Computed values

Compound, Symmetry, Functional, Result, experiment
SrZn3Al2, Pnma, r2SCAN, crystallographic density Dx 4.77 g/cm3; energy of cohesion 2.46 eV/atom; density of states at the Fermi energy 0.259 per eV per atom, -
TaNbSi2Sb2, P4mm, r2SCAN, crystallographic density Dx 8.70 g/cm3; decomposition energy (negative if stable) 33 meV atom⁻¹; energy of cohesion 5.19 eV/atom; density of states at the Fermi energy 0.17 per eV per atom, -
ordered Mg0.8Cd0.2S, C2/m, r2SCAN+rVV10, crystallographic density Dx 3.42 g/cm3; decomposition energy (negative if stable) 23 meV atom⁻¹; energy of cohesion 3.88 eV/atom, -
Yb6Cu22Zn, Immm, r2SCAN, crystallographic density Dx 9.53 g/cm3; decomposition energy (negative if stable) 35 meV atom⁻¹; energy of cohesion 3.58 eV/atom; density of states at the Fermi energy 0.54 per eV per atom, -
MnTaO2N, Cc, r2SCAN+rVV10, crystallographic density Dx 8.20 g/cm3; decomposition energy (negative if stable) 62 meV atom⁻¹; energy of cohesion 6.55 eV/atom, -
HfZrSe, P4/nmm, r2SCAN, crystallographic density Dx 9.05 g/cm3; decomposition energy (negative if stable) 72 meV atom⁻¹; energy of cohesion 5.84 eV/atom; density of states at the Fermi energy 0.42 per eV per atom, -
La6NiCu2Ge3, P21/m, r2SCAN, crystallographic density Dx 6.57 g/cm3; decomposition energy (negative if stable) 74 meV atom⁻¹; energy of cohesion 4.56 eV/atom; density of states at the Fermi energy 0.66 per eV per atom, -
NiIn5V6O24, P-1, r2SCAN+U, crystallographic density Dx 4.64 g/cm3; decomposition energy (negative if stable) 30 meV atom⁻¹, -
disodium sulfite, P-3, r2SCAN, crystallographic density Dx 2.69 g/cm3; decomposition energy (negative if stable) 69 meV atom⁻¹; energy of cohesion 4.08 eV/atom, "density = 2.633 g/cm³, cohesive energy = 2364 kJ/mol (298 K)"
ScZr11N16, C2/m, r2SCAN, crystallographic density Dx 5.57 g/cm3; decomposition energy (negative if stable) 75 meV atom⁻¹; energy of cohesion 6.85 eV/atom; density of states at the Fermi energy 0.29 per eV per atom, -
Sc2NSe, R-3m, r2SCAN, crystallographic density Dx 4.93 g/cm3; decomposition energy (negative if stable) 103 meV atom⁻¹; energy of cohesion 5.75 eV/atom; density of states at the Fermi energy 0.42 per eV per atom, -
HgTi15O32, P-1, r2SCANh, crystallographic density Dx 4.66 g/cm3; decomposition energy (negative if stable) 74 meV atom⁻¹, -
Co4Ge, P213, r2SCAN, crystallographic density Dx 8.87 g/cm3; decomposition energy (negative if stable) 109 meV atom⁻¹; energy of cohesion 4.49 eV/atom; density of states at the Fermi energy 0.80 per eV per atom, -
LiCu4Sb, F-43m, PBEsol, crystallographic density Dx 7.72 g/cm3; density of states at the Fermi energy 0.09 per eV per atom, -
ThMn7Pt24, P4/mmm, r2SCAN, crystallographic density Dx 17.67 g/cm3; decomposition energy (negative if stable) 118 meV atom⁻¹; energy of cohesion 5.63 eV/atom; density of states at the Fermi energy 0.91 per eV per atom, -
Cs2CoO2, I4/mmm, r2SCAN+rVV10, crystallographic density Dx 4.56 g/cm3; decomposition energy (negative if stable) 50 meV atom⁻¹; energy of cohesion 3.78 eV/atom, -